First-principles data

Task: estimate the HSE result for Zr₂Nb₂CN (space group P2/m, no. 10).
Answer: ΔEf -0.9 eV per atom

Q: What does GGA-PBEsol give for CsSnSb (space group R3m, no. 160)?
A: The ΔEf is -0.3 eV per atom.

Q: What does PBEsol+D3 give for Mg₅S₄Te (space group I4̄m2, no. 119)?
A: The ΔEf is -1.3 eV per atom.

Q: What does SevenNet-l3i5 (machine-learned potential) give for Ta₃Zr₂CN₄ (space group P3m1, no. 156)?
A: The ΔEf is -1.1 eV per atom.

Task: estimate the r²SCAN result for MgCdS2 (space group I41/amd).
Answer: ΔEf -1.2 eV per atom

Q: What does r²SCAN give for LaAgCdSb₂ (space group P3m1, no. 156)?
A: The ΔEf is -0.7 eV per atom.

Q: What does DFT-LDA give for BaSrNi₄ (space group Immm, no. 71) (remark: doubtful: it includes the strain energy of another functional's geometry)?
A: The ΔEf is 0.1 eV per atom.

Task: estimate the DFT-LDA result for MgTa₂O₅ (space group Cmcm, no. 63) (remark: doubtful: it includes the strain energy of another functional's geometry).
Answer: ΔEf -2.8 eV per atom

Q: What does PBEsol+D3(BJ) give for InAlS3 (space group R3c) (remark: doubtful: it includes the strain energy of another functional's geometry)?
A: The ΔEf is -0.9 eV per atom.

Q: What does MS2 give for InGa₃As₄ (space group P4̄m2, no. 115)?
A: The ΔEf is -0.3 eV per atom.

Task: estimate the r2SCAN+D3(BJ) result for Pd3InCu2 (space group P-3m1).
Answer: ΔEf -0.1 eV per atom

Task: estimate the HSE result for Ba₂SnPbO₆ (space group Fm3̄m, no. 225).
Answer: ΔEf -2.0 eV per atom